Calculated properties

formula	space group	case	theory	enthalpy relative to the fluorite phase [meV atom⁻¹]
niobium oxide (NbO2)	I4_1/amd, no. 141	at a pressure of 6 GPa	SevenNet-0 (machine-learned potential)	-44.43
titanium oxide (TiO2)	P4_2/nmc, no. 137	at a pressure of 6 GPa	Buckingham (force field)	-18.21